Q: What does HSE06 hybrid DFT give for O interstitial in an amorphous In-Ga mixed oxide (In:Ga = 2:1 by moles of metal) (mean over 7 sites with 3 In + 1 Ga around the defect's anion) (remark: a learned potential made the glass; not checked against measurements; it may sooner change its charge at some sites; a lower hop is often missed)?
A: The lowest single-hop barrier (charge -2, the spare oxide ion moves on) is 0.78 eV.

Task: estimate the GGA-PBEsol result for HfO2 + 12.5 at.% Ti (cation basis), orthorhombic Pbca, antipolar (in-plane lattice fixed to the polar phase's (001) plane at +2% biaxial strain, most stable orientation of this phase, one Hf28Ti4O64 special quasirandom structure) (remark: not checked against measurements).
Answer: energy above the polar Pca2_1 film -10.5 meV per formula unit

Q: What does RPBE//rev-vdW-DF2 give for CpIr(COD)* -> CpIr(cyclo[CCH2CH2CHCHCH2CH2CH])* + H* on iridium(100) (cod: 1,5-cyclooctadiene) (remark: this method puts whole depositions too far uphill; an adsorbate's ring lies on the surface, and has nearly left its metal)?
A: The reaction energy with each species adsorbed separately is -1.97 eV.

Q: What does r2SCAN+rVV10//rev-vdW-DF2 give for Pt(CH3)Cp adsorbed on Pt(111) (remark: the same calculation in rev-vdW-DF2 missed its lab check; an adsorbate's ring lies on the surface, and has nearly left its metal)?
A: The formation energy relative to Pt(s), CH4(g) and H2(g) is 5.54 eV.

Task: estimate the RPBE on r2SCAN+rVV10 geometries result for the Mo(110)/wz-Al0.67Sc0.33N(0001)/Mo(110) heterostructure under short-circuit conditions (8 cation planes thick, ordered alloy with zigzag chains of the rarer cation, bcc Mo strained to fit the film, single domain, with Y in place of all the outermost cations at its top interface, polarized away from the top interface) (remark: the same calculation in HSE06 missed its lab check; carriers spilled into the film in r2SCAN+rVV10, so barriers and fields reflect a pinned band edge, not the interface).
Answer: Schottky barrier for electrons Φ_Bn (P away from the contact) -0.40 eV, electron Schottky barrier height with polarization pointing toward the interface 1.42 eV, Schottky barrier for holes Φ_Bp (P away from the contact) 3.45 eV and p-type SBH (polarization into the interface) 1.63 eV

Task: estimate the HSE06 hybrid DFT result for O_i near the a-Al2O3/a-InGa3Zn2O8 interface (0.2 Å from interface 1 in a-InGa3Zn2O8, bonded to 1 O for q = +2 and to 2 Ga + 2 Zn for q = -2) (remark: one site in one model).
Answer: total spin moment in charge state +1 1 Bohr magnetons, closest-neighbor bond length of the O atom, to another O, charge state +1 1.296 Å, q_IAO(O), charge state +1 -0.25 e and Hirshfeld spin on the main spin-bearing atom, O, q = +1 0.46 Bohr magnetons

Task: estimate the r2SCAN+rVV10//rev-vdW-DF2 result for the reaction Mo(CH3C(CH2)(CH3)N)((CH3)3CN)(N(CH3)2)2* → Mo((CH3)3CN)(N(CH3)2)2* + CH3C(CH2)(CH3)N* on Mo/Si-terminated tetragonal MoSi2(110) (remark: the same calculation in rev-vdW-DF2 missed its lab check; the barrier may be too low, as DFT didn't follow the whole path).
Answer: E_TS − E_IS, with the adsorbed reactant as initial state 0.59 eV

Q: What does transition-state theory on RPBE with r2SCAN+rVV10's prefactor give for a single Y adatom on H/Ru(0001) (θ_H = 1 ML in fcc hollows) (remark: the same calculation in r2SCAN+rVV10 missed its lab check on barriers; the adatom is metastable, as it's lower once it enters or rearranges the surface)?
A: The site-to-site jump frequency per path along the easiest direction at 25 °C is 310 s⁻¹, the site-to-site jump frequency per path along the easiest direction at 100 °C is 28000 s⁻¹, the site-to-site jump frequency per path along the easiest direction at 250 °C is 4.8e+06 s⁻¹ and the site-to-site jump frequency per path along the easiest direction at 400 °C is 8.3e+07 s⁻¹.

Q: What does r2SCAN meta-GGA give for monoclinic (P21/c) HfO2 with Al on 3.12% of the cation sites and P on 3.12% of the cation sites (stress-free, one quasi-random Hf30AlPO64 cell) (remark: not checked against measurements; a more distorted form of the stress-free polar phase is lower)?
A: The energy difference from the polar Pca2_1 phase, E − E(Pca2_1) is -60.9 meV per formula unit.

Q: What does RPBE on r2SCAN geometries give for Be on Si's site in CoSi2 (Fm-3m) (remark: not checked against measurements)?
A: The defect formation energy of dissolved Be, chemical potentials fixed by bulk Be and bulk Si is 0.93 eV.

Task: estimate the rev-vdW-DF2 result for the band of the free O-H stretch of hydrogen-bonded OH2 bonded to Mg (one mode per cell) at the reacting site before the step Mg-O-H* + Hf(NMe2)4 → Mg-O-Hf(NMe2)3* + HNMe2 (earlier: MgCp2 binds at O-H and loses Cp as CpH, then H2O replaces the grafted group's Cp with OH, releasing CpH) on α-cristobalite SiO2(101) surface with 4.9 single silanol groups per nm² (1.6 nm² surface cell) (remark: not checked against measurements; other bonds also changed, which the equation doesn't show).
Answer: per-cell infrared absorption intensity for light polarized normal to the surface 34 km/mol

Task: estimate the r2SCAN+rVV10 on rev-vdW-DF2 geometries result for an ordered monolayer of C6H6O (R-OH → RO* + ½ H2, R = phenyl) on bare W(110) (4.04 molecules per nm², 2 per cell) (remark: not checked against measurements; a ring has leant over, and binds through its carbons).
Answer: average reaction energy per adsorbate (uncoated surface and gas as reference, negative = favourable) -2.43 eV

Q: What does r2SCAN ΔSCF on HSE06 geometries give for an In atom (bonded to 4 O at 2.14 to 2.44 Å and 1 Ga at 2.71 Å; 1.9 Å from the defect's centre; 0.3 Å into the amorphous In3GaZn2O8 from the interface) at an O vacancy (charge 0; 1.1 Å into the amorphous In3GaZn2O8 from the interface) in a stack of a-Al2O3/a-In3GaZn2O8 stack (remark: atoms' shifts narrowly missed their lab check; one small model of the interface; includes a wider rearrangement of the stack; atoms move off their sites)?
A: The In 3d core-electron binding energy shift (ΔCEBE), zeroed at the interior average of the amorphous In3GaZn2O8 film without the defect is -0.16 eV.

Task: estimate the r2SCAN+rVV10 result for Sc-doped tetragonal (P42/nmc) Hf0.75Zr0.25O2 with Sc on 12.5% of cation sites and compensating vacancies on 3.12% of O sites (zero external stress, random alloy modelled by one Hf21Zr7Sc4O62 SQS).
Answer: volume per cation 32.76 Å3

Task: estimate the HSE06 on r2SCAN geometries result for an O atom (bonded to 3 Zn at 1.87 to 1.90 Å) in amorphous Ga-Zn-O with Ga:Zn = 1:5 (pristine structure from quench run 3) (remark: such values missed their lab check; a learned potential made the glass).
Answer: ¹⁷O quadrupole coupling C_Q (eQV_zz/h) 2.75 MHz

Q: What does r2SCAN+rVV10 give for Zn_Hf in free-standing monolayer 1T-HfS2 (remark: one charge is never the lowest in HSE06 (negative U); such values missed their lab check)?
A: The (+2/+1) CTL above the VBM is 0.17 eV, the (+2/+1) CTL below the CBM is 1.45 eV, the ε(+2/+1) vs. vacuum is -6.54 eV, the (+1/0) CTL above the VBM is -0.19 eV, the (+1/0) CTL below the CBM is 1.81 eV and the ε(+1/0) vs. vacuum is -6.90 eV.